Task: estimate the r2SCAN molecular dynamics result for a recoiling O atom in Si2N2O (sinoite structure, axes c < b < a, bonded to 2 Si, 200-atom cell at 0 K, kicked about 3° off [001], 79° from pointing at a bonded neighbour, on a line that passes 0.2 Å from the O atom 4.8 Å ahead).
Answer: maximum kinetic energy of any atom other than the PKA at a recoil energy of 11.9 eV 1.2 eV, maximum kinetic energy of any atom other than the PKA at a recoil energy of 14.3 eV 1.3 eV and maximum kinetic energy of any atom other than the PKA at a recoil energy of 15.7 eV 0.8 eV